Simulation summary

At the rev-vdW-DF2 level, the band of the Si-O stretch of OH bonded to Hf and Si (one mode per cell) at the reacting site before the step O-HfCl3* + O → O-HfOCl2* + Cl (earlier: HfCl4 binds at O-H and loses Cl as HCl) on α-cristobalite SiO2(101) with a single-silanol density of 4.9 nm⁻² (cell covering 1.6 square nanometres) (remark: such values missed their lab check in r2SCAN+rVV10; less sure, as it couples to atoms that were held) shows a wave number (harmonic) of 799 cm-1.